{"formula": "CdZn4SSe4", "sg": "I-4m2", "case": "(100) surface, 8.0 Å film", "xc": "HSE12", "remark": "doubtful: it includes the strain energy of another functional's geometry", "surface energy [J/m²]": 0.36}
{"formula": "Al₄Ga₄Mg₅(100) surface", "sg": "I4/m, tetragonal", "case": "t_film = 7.7 Å", "xc": "r2SCAN meta-GGA", "surface energy [J/m²]": 0.90}
{"formula": "Cs2KInCl6", "sg": "Fm-3m", "case": "Cd substituting for In, 1 in 4", "xc": "r2SCAN+rVV10", "net spin moment of the cell [μB]": 1, "largest spin moment on one atom [μB]": 0.127}
{"formula": "Mg2YPd3", "sg": "P4/mmm", "case": "neutral Y vacancy, 24-atom cell, from the pure elements", "xc": "DFT-LDA", "remark": "doubtful: it includes the strain energy of another functional's geometry", "formation energy [eV]": 3.54}
{"formula": "AgCaGe₂(110) surface", "sg": "Pnma, orthorhombic", "case": "t_film = 9.2 Å", "xc": "r2SCAN+SOC", "remark": "doubtful", "density of states within about 0.2 eV of the Fermi level [states/eV per atom]": 0.300}
{"formula": "Ca₅Sr₄Ba₄", "sg": "I4/m, tetragonal", "xc": "PET-OMAD-S (machine-learned potential)", "shear modulus (Hill average) [GPa]": 6.18, "Young's modulus (Hill average) [GPa]": 15.79, "Poisson's ratio (Hill average)": 0.277, "longitudinal speed of sound in a polycrystal [km/s]": 2.652, "transverse speed of sound in a polycrystal [km/s]": 1.474, "elastic Debye temperature [K]": 133.2}
{"formula": "CrNb₂Ta₂N₅(110) surface", "sg": "I4mm, tetragonal", "case": "t_film = 8.6 Å", "xc": "DFT (PBEsol)", "remark": "not the ground state", "net magnetic moment [μB per atom]": 0.22}
{"formula": "tetragonal Pb₃O₄", "case": "Ca dopant on a Pb site (3-fold site), 1 in every 12 substituted", "xc": "BEEF-vdW", "remark": "doubtful: it includes the strain energy of another functional's geometry", "substitution energy [eV]": -2.80}
{"formula": "BaNbRhAs2", "sg": "I-4m2", "case": "(100) surface, 8.2 Å film", "xc": "r2SCAN meta-GGA", "mean distance to the nearest neighbour [Å]": 2.685, "distance between the film's outermost nuclei [Å]": 6.920, "shortest distance between two atoms [Å]": 2.440}
{"formula": "Ba9SrCa2", "sg": "P4/mmm", "case": "neutral Ca-on-Ba antisite (site 1 of 4), 24-atom cell", "xc": "WC", "density of states within about 0.4 eV of the Fermi level [states/eV per atom]": 1.140}
{"formula": "Al₄TiHf", "sg": "F4̄3m, cubic", "case": "Pb dopant on an Al site, 1 in every 32 substituted", "xc": "r2SCAN+SOC", "density of states within about 0.4 eV of the Fermi level [states/eV per atom]": 0.420}
{"formula": "CaRa₂SeO₆(110) surface", "sg": "Fm3̄m, cubic", "case": "t_film = 8.8 Å", "xc": "r2SCAN meta-GGA", "electron affinity [eV]": 3.05}
{"formula": "NiHfSi", "sg": "R3̄m, rhombohedral", "xc": "HSE06 hybrid DFT", "remark": "doubtful: it includes the strain energy of another functional's geometry", "formation energy [eV per atom]": -0.62}
{"formula": "Pb₃Sr₅F", "sg": "Fmmm, orthorhombic", "xc": "vdW-DF3-opt2", "density of states within about 0.4 eV of the Fermi level [states/eV per atom]": 0.608}
{"formula": "β-TaNO", "case": "Zn dopant on a Ta site, 1 in every 8 substituted", "xc": "DFT (PBEsol)", "net spin moment of the cell [μB]": 1, "largest spin moment on one atom [μB]": 0.240}
{"formula": "Ca5AuZn4", "sg": "P4/mmm", "case": "Sr substituting for Ca (site 2 of 3), 20% Sr", "xc": "PBEsol+SOC", "density of states within about 0.4 eV of the Fermi level [states/eV per atom]": 0.662}
{"formula": "BaGeOsO₆(112̄0) surface", "sg": "P312, trigonal", "case": "t_film = 7.7 Å", "xc": "r2SCAN meta-GGA", "ionization potential [eV]": 5.81}
{"formula": "SnSrRb₂Te₄", "sg": "I4̄2m, tetragonal", "xc": "BLYP", "remark": "doubtful: it includes the strain energy of another functional's geometry", "formation energy [eV per atom]": -0.97}
{"formula": "Ti₄HfC₂N₃", "sg": "R3m, rhombohedral", "case": "neutral missing Hf atom, 40-atom host supercell, chemical potentials taken from the elemental phases", "xc": "DFT (PBEsol)", "formation energy [eV]": 5.12}
{"formula": "VNb₄C₅", "case": "(110)-cut slab, slab thickness ca. 9 Å, Miller indices {321} referred to the underlying cubic lattice", "xc": "r2SCAN meta-GGA", "work function [eV]": 3.52}
{"formula": "Cu₃Co₃Te₈", "sg": "R3̄m, rhombohedral", "case": "neutral antisite Cu on the Te sublattice (next to 2 Co and 2 Cu), 28-atom host supercell, chemical potentials taken from the elemental phases", "xc": "PET-OMat-S (machine-learned potential)", "formation energy [eV]": 2.04}
{"formula": "HgCdMg₂Se₄", "sg": "I4̄2m, tetragonal", "case": "Bi dopant on a Se site, 1 in every 16 substituted", "xc": "TM", "remark": "doubtful", "net spin moment of the cell [μB]": 0.333, "largest spin moment on one atom [μB]": 0.115}
{"formula": "Ir₂Sc₃Mg(110) surface", "sg": "P4/mmm, tetragonal", "case": "t_film = 8.8 Å", "xc": "mBEEF", "work function [eV]": 3.77}
{"formula": "Zr6PS9Te2", "case": "sheet, middle pair", "xc": "DFT (PBEsol)", "ionization potential [eV]": 5.67}
{"formula": "TcCoCl₆", "sg": "P3̄1m, trigonal", "xc": "PBEsol+DMFT", "largest lasting moment of a d shell in the paramagnet [μB]": 2.833, "largest instantaneous moment of a d shell [μB]": 2.972}
{"formula": "TaAu₃Se₄", "sg": "P4̄3m, cubic", "case": "neutral missing Ta atom, 32-atom host supercell, chemical potentials taken from the elemental phases", "xc": "PET-OMat-S (machine-learned potential)", "formation energy [eV]": 4.13}
{"formula": "Sn₂Mn₃Se₂", "sg": "R3̄m, rhombohedral", "case": "As dopant on a Sn site (12-fold site), 1 in every 8 substituted", "xc": "PBEsol+DMFT", "largest lasting moment of a d shell in the paramagnet [μB]": 2.341, "largest instantaneous moment of a d shell [μB]": 2.837}
{"formula": "Co₃Rh₂(101̄1) surface", "sg": "R3̄m, rhombohedral", "case": "t_film = 8.9 Å", "xc": "DFT (PBEsol)", "net magnetic moment [μB per atom]": 1.25}
{"formula": "InRu₃Zr₂", "sg": "P4/mmm, tetragonal", "case": "Au dopant on a Ru site (next to 6 Ru and 8 Zr), 1 in every 12 substituted", "xc": "DFT-LDA", "remark": "doubtful: it includes the strain energy of another functional's geometry", "substitution energy [eV]": 0.10}
{"formula": "ScCaB₄(112̄0) surface", "sg": "P6/mmm, hexagonal", "case": "t_film = 7.9 Å", "xc": "DFT-LDA", "density of states within about 0.2 eV of the Fermi level [states/eV per atom]": 0.353}
{"formula": "Al₃Ni₂Pd(101) surface", "sg": "P4/mmm, tetragonal", "case": "t_film = 11.1 Å", "xc": "DFT-LDA", "density of states within about 0.2 eV of the Fermi level [states/eV per atom]": 0.463}
{"formula": "AlGaAs₂(112̄0) surface", "sg": "P3̄m1, trigonal", "case": "t_film = 5.6 Å", "xc": "DFT-LDA", "remark": "doubtful: the cell's symmetry or starting geometry may have kept it from a lower structure", "work function [eV]": 5.24}